formula  symmetry  case  functional  remark  result
Cs2PdCuCl6  I4/mmm  Br-for-Cl substitution (next to 1 Cu), 1 of 24 replaced  r²SCAN  -  density of states N(E) averaged over approximately EF ± 0.4 eV 0.253 states/eV per atom
Y5Ir2In4  Pbam  neutral In-on-Ir antisite, 44-atom cell  HSE  -  density of states N(E) averaged over approximately EF ± 0.4 eV 0.421 states/eV per atom
Y2Pt4InGa3  P-4m2  neutral In-on-Pt antisite (site 2 of 3), 30-atom cell  MS-PBEl  -  density of states N(E) averaged over approximately EF ± 0.4 eV 0.511 states/eV per atom
MoSi3C4  Pmm2  neutral Si-site vacancy (site 2 of 2), cell size N_atoms = 32  DFT-LDA  -  density of states N(E) averaged over approximately EF ± 0.4 eV 0.378 states/eV per atom
CaMg2ZnN  P4/mmm  -  GGA-PBEsol  -  density of states N(E) averaged over approximately EF ± 0.4 eV 0.458 states/eV per atom; Hill shear modulus 43.00 GPa; VRH Young's modulus 105.5 GPa; highest Γ-point phonon frequency of the simulation cell 450.2 1/cm; Voigt-Reuss-Hill Poisson ratio ν_VRH 0.227; isotropic aggregate VP 6.208 km s⁻¹
Hf4SiN3  P63/mmc  O substituting for N (site 1 of 2), 1 in 18  r2SCAN+SOC  doubtful: the k-mesh, or the interpolation on it, may be too coarse  density of states N(E) averaged over approximately EF ± 0.4 eV 0.358 states/eV per atom
InAl3N2P2  P3m1  -  TM  -  density of states N(E) averaged over approximately EF ± 0.4 eV 0.123 states/eV per atom
Sn4S7Te  Pm  neutral Sn-site vacancy (site 4 of 4), cell size N_atoms = 24  HISS  -  density of states N(E) averaged over approximately EF ± 0.4 eV 0.001 states/eV per atom
Ca2AgAl7  P4mm  -  BEEF-vdW  -  density of states N(E) averaged over approximately EF ± 0.4 eV 0.261 states/eV per atom
EuCu2Al  C2/m  -  r²SCAN  -  density of states N(E) averaged over approximately EF ± 0.4 eV 1.527 states/eV per atom; spin polarisation of the electronic states near the Fermi level 71.86 %; largest single-site spin moment (m_max) 6.828 Bohr magnetons
SrMoF6  Fm-3m  neutral Sr-site vacancy, cell size N_atoms = 32  TM  doubtful: the average over energy may be far from the value at the Fermi level itself, and can even change the other way  density of states N(E) averaged over approximately EF ± 0.4 eV 0.404 states/eV per atom
Sc3AgRh2Ge3  Amm2  -  HSE  -  density of states N(E) averaged over approximately EF ± 0.4 eV 0.362 states/eV per atom